DFT results

compound & space group & method & L* value & CIELAB a* & b* (CIELAB color) & C* \\
\hline
Ba2LaSe3 & P-3m1 & r²SCAN+rVV10 & 34 & 3 & -20 & 20 \\
orthorhombic Au$_3$Ga$_2$Al & #59 & DFT-r2SCAN & 86 & -1 & -2 & 2 \\
monoclinic Ba$_2$Mg$_2$Ga & #15 & DFT-r2SCAN & 79 & 0.00 & 0.00 & 0.00 \\
tetragonal ScPt$_5$Sb & #123 & DFT-r2SCAN & 85 & -3 & 2 & 3 \\
orthorhombic ZrAgAu & #44 & DFT-r2SCAN & 79 & -2 & 4 & 5 \\
AgAu4Sn & C2/m & DFT-r2SCAN & 90 & -1 & 8 & 8 \\
tetragonal Fe$_6$RhPt & #123 & DFT-r2SCAN & 80 & 2 & 5 & 5 \\
orthorhombic Y$_2$Si$_3$ & #63 & DFT-r2SCAN & 80 & -1 & 9 & 9 \\